A two-dimensional crystal of monoclinic tungsten chromium molybdenum oxide W2CrMoO12 in Cm (1 layer thick) was studied in rVV10, where its cleavage energy equals 0.44 J/m^2.
A neutral vacant P site in trigonal In3NPAs in P3m1 (24-atom cell, chemical potentials of the pure elements) was studied in GGA-PBEsol, where its E_f equals 1.61 eV.
Within DFT-LDA, the (110) surface of Ta2VC3 in I4/mmm (8.8 Å film) is found to have a near-Fermi-level density of states (DOS, window half-width ≈ 0.2 eV) of 0.479 states/eV per atom.
Within GGA-PBEsol, TiGe3O8 in P3m1 is found to have a frequency of the highest optical mode at Γ in the computed cell of 1059 cm⁻¹.
Within PET-OMat-S (machine-learned potential), rhombohedral Ge2STe in R3m is found to have an average volume per atom of 24.6 Å3/atom.
Within GGA-PBE, hexagonal tantalum niobium nitride Ta2NbN3 in P-62m is found to have a near-Fermi-level density of states (DOS, window half-width ≈ 0.4 eV) of 0.107 states/eV per atom.
The (110) surface of AlInGaPSb2 in C2221 (11.5 Å film) was studied in GGA-PBEsol, where its surface energy equals 0.62 J/m^2.
the (100) orthorhombic Pb3Se2Te surface in Immm (4.5 Å thick film) was studied in LAK (remark: doubtful: it includes the strain energy of another functional's geometry), where its surface energy equals 0.19 J/m^2.
Within rev-vdW-DF2, P on the S site in trigonal W2SSeTe2 in P3m1 (1 out of 4) (remark: doubtful: the moment doesn't fit the electron count, so bands are partly filled on this k-mesh) is found to have a total spin magnetic moment of the cell of 0.559 μB and a largest on-site spin moment of 0.068 μB.
Within r²SCAN, the (001) B31 manganese phosphide surface (11.7 Å thick film) (remark: doubtful) is found to have an electron work function of 5.09 eV.
A (001) thin film of calcium monosilicide (approximately 10 Å thick) was studied in r²SCAN (remark: doubtful), where its near-Fermi-level density of states (DOS, window half-width ≈ 0.2 eV) equals 0.212 states/eV per atom.
Sr substituting for Lu in zircon-type LuPO4 in I41/amd (1 in 6) was studied in MACE-MPA-0 (machine-learned potential), where its substitution energy equals 4.34 eV.
Within GGA-PBEsol, the (11-20) hexagonal Au-Ag-Sn compound Au2AgSn surface in P-6m2 (6.3 Å thick film) is found to have an electron work function of 4.55 eV.
Ge3CSi6 in Cm was studied in GGA-PBE, where its heat of formation equals 0.18 eV per atom.
A neutral Sb vacancy (site 1 of 6) in Ga5AlSb6 in P3m1 (36-atom cell, from the pure elements) was studied in MACE-MPA-0 (machine-learned potential) (remark: doubtful), where its E_f equals 2.53 eV.
The (100) surface of BaH2 in Pnma (9.9 Å film) was studied in r²SCAN, where its surface energy equals 0.43 J/m^2.
A sheet of PbO was studied in GGA-PBEsol, where its EA equals 2.05 eV.
Within GGA-PBEsol, orthorhombic titanium monosilicide in Cmmm is found to have an average volume per atom of 14.1 Å3/atom.
Within SevenNet-l3i5 (machine-learned potential), tetragonal CuLaSrBO5 in P4bm is found to have a heat of formation of -2.48 eV per atom.
Within GGA-PBEsol, orthorhombic gallium aluminum arsenide Ga2AlAs3 in Imm2 is found to have a computed maximum bandgap in the neighbourhood of the Fermi energy of 0.865 eV and a computed energy separation between the highest filled and lowest empty states of 0.865 eV.
Bi substituting for Mo in a sheet of WMoTe4 (1 in 6) was studied in GGA-PBE, where its electron work function equals 4.57 eV.
Within GGA-PBEsol, the (11-20) rhombohedral potassium titanium selenide KTiSe2 surface in R3m (5.6 Å thick film) is found to have a near-Fermi-level density of states (DOS, window half-width ≈ 0.2 eV) of 0.444 states/eV per atom, a spin polarization P close to the Fermi level of -8.32 % and a largest on-site spin moment of 0.180 μB.
Within PBE+D3(BJ), a neutral As vacancy in zinc-blende AlAs in F-43m (32-atom cell) (remark: doubtful) is found to have a total spin magnetic moment of the cell of 0.324 μB and a largest on-site spin moment of 0.013 μB.
As on the Se site (site 4 of 8) in a sheet of SnGeSb4Se8 (doped with 6.25% arsenic) was studied in GGA-PBE (remark: doubtful), where its electron work function equals 5.08 eV.
A two-dimensional crystal of trigonal HfSSe in P3m1 (3-layer-thick film) was studied in PBE+D3(BJ), where its cleavage energy equals 0.45 J/m^2.
Within GGA-PBE, orthorhombic In4AgNi5CoPd in Pmm2 (remark: doubtful: the cell and its end members may not have kept one structure) is found to have a mixing energy relative to PdNi6AgIn4 and PdCo6AgIn4 in the Pmm2 structure of 9.243 meV atom⁻¹.
Within DFT-LDA, a neutral vacant Cd site in orthorhombic magnesium cadmium zinc oxide MgCdZnO3 in Imm2 (30-atom cell, chemical potentials of the pure elements) (remark: doubtful: it includes the strain energy of another functional's geometry) is found to have an E_f of 5.55 eV.
Within GGA-PBEsol, Zn on the Al site in Cr3Si-type triniobium aluminide (doped with 12.5% zinc) is found to have a near-Fermi-level density of states (DOS, window half-width ≈ 0.4 eV) of 1.261 states/eV per atom.
Within SevenNet-0 (machine-learned potential), monoclinic GaAlO3 is found to have a frequency of the highest optical mode at Γ in the computed cell of 759.4 cm⁻¹ and a mixing energy relative to Ga2O3 and Al2O3 in the C2/m structure of 7.292 meV atom⁻¹.
A neutral Al antisite on the Mg site in orthorhombic Mg-Al compound MgAl3 in Cmmm (32-site supercell) was studied in GGA-PBEsol (remark: doubtful: the k-mesh, or the interpolation on it, may be too coarse), where its near-Fermi-level density of states (DOS, window half-width ≈ 0.4 eV) equals 0.350 states/eV per atom.
Within r²SCAN, neutral B at an interstitial site in hcp silver (-0.75% biaxial (0001) strain, 36-atom supercell, elemental reference states) (remark: doubtful: it includes the strain energy of another functional's geometry) is found to have an E_f of 2.20 eV.
the (100) tetragonal Ni-Ag-In compound NiAgIn4 surface in I422 (10.2 Å thick film) was studied in GGA-PBEsol, where its near-Fermi-level density of states (DOS, window half-width ≈ 0.2 eV) equals 0.508 states/eV per atom.